## calcium antimonide (Ca<sub>3</sub>Sb<sub>2</sub>) (P312, trigonal)
HSE06 results
total magnetic moment per atom: 0.00 μ_B/atom

## strontium bromide (SrBr<sub>2</sub>) (Pbca, orthorhombic)
r2SCAN results
total magnetic moment per atom: 0.00 μ_B/atom

## La<sub>3</sub>AgIn<sub>2</sub>Se<sub>8</sub> (I-42d, tetragonal)
r2SCAN results
total magnetic moment per atom: 0.00 μ_B/atom

## Sr2CdO3 (P-3m1)
r2SCAN results
total magnetic moment per atom: 0.00 μ_B/atom

## Y<sub>2</sub>TeS<sub>2</sub> (Immm, orthorhombic)
r2SCAN+rVV10 results
total magnetic moment per atom: 0.00 μ_B/atom

## alpha-GeTe (R3m)
HSE06 results
total magnetic moment per atom: 0.00 μ_B/atom

## Pt<sub>2</sub>SnS<sub>6</sub> (P-31m, trigonal)
r2SCAN+rVV10 results
total magnetic moment per atom: 0.00 μ_B/atom

## CaSn<sub>2</sub>O<sub>5</sub> (Cmcm, orthorhombic)
r2SCAN results
total magnetic moment per atom: 0.00 μ_B/atom

## In2C3Te3 (P3m1)
r2SCAN+rVV10 results
total magnetic moment per atom: 0.00 μ_B/atom

## Ba2SiSb2As2 (Fdd2)
r2SCAN results
total magnetic moment per atom: 0.00 μ_B/atom

## Au2Be (Pnnm)
r2SCAN results
total magnetic moment per atom: 0.00 μ_B/atom

## AgMg<sub>2</sub>AlTe<sub>4</sub> (I-4, tetragonal)
r2SCAN+rVV10 results
total magnetic moment per atom: 0.00 μ_B/atom

## Mg<sub>8</sub>AlO (P-3m1, trigonal)
r2SCAN results
total magnetic moment per atom: 0.00 μ_B/atom

## Cs<sub>4</sub>Cu<sub>2</sub>Cd<sub>5</sub>S<sub>8</sub> (C2, monoclinic)
r2SCAN results
total magnetic moment per atom: 0.00 μ_B/atom

## Hf<sub>6</sub>Sn<sub>3</sub>SiO<sub>20</sub> (P2/c, monoclinic)
HSE06 results
total magnetic moment per atom: 0.00 μ_B/atom

## PrCuIn (P-62m)
r2SCAN results
remark: 4f moments left out
total magnetic moment per atom: 0.00 μ_B/atom

## La12Rh6Bi (Im-3)
r2SCAN results
total magnetic moment per atom: 0.00 μ_B/atom

## Hf3RhO (Cmcm)
PBEsol results
total magnetic moment per atom: 0.00 μ_B/atom

## Lu2O3 (Pbcn)
r2SCAN results
total magnetic moment per atom: 0.00 μ_B/atom

## K<sub>3</sub>Na<sub>3</sub>Bi<sub>2</sub> (P-3m1, trigonal)
r2SCAN+rVV10 results
total magnetic moment per atom: 0.00 μ_B/atom

## AlSi<sub>8</sub>S (P-3m1, trigonal)
HSE06+D3 results
total magnetic moment per atom: 0.00 μ_B/atom

## NiGaSi (F-43m, cubic)
r2SCAN results
total magnetic moment per atom: 0.00 μ_B/atom

## lanthanum scandate (LaScO<sub>3</sub>) (I4/mcm, tetragonal)
r2SCAN results
total magnetic moment per atom: 0.00 μ_B/atom

## Hf<sub>2</sub>ZrInB<sub>4</sub> (P3m1, trigonal)
r2SCAN results
total magnetic moment per atom: 0.00 μ_B/atom